formula & system & method & remark & log10(net TOF / s⁻¹) at 150 °C, without competing reactions & log10(net TOF / s⁻¹) at 250 °C, without competing reactions & log10(net TOF / s⁻¹) at 350 °C, without competing reactions & log10(net TOF / s⁻¹) at 450 °C, without competing reactions \\
\hline
OH-terminated amorphous SiO2 (4.1 OH nm⁻²) & reaction O-H* + HfCp2Me2 → O-Hf(C5H5)2Me* + CH4 (HfCp2Me2 = bis(cyclopentadienyl)dimethylhafnium), at a gas pressure of 10 Pa, in a 1.45 nm² simulation cell & transition-state theory on r2SCAN+rVV10 & this method missed its lab check on sticking probabilities; a lower path may exist; one patch of a glass that a learned potential made; the slab has a lower form & 4.1 & 4.1 & 3.7 & 3.2 \\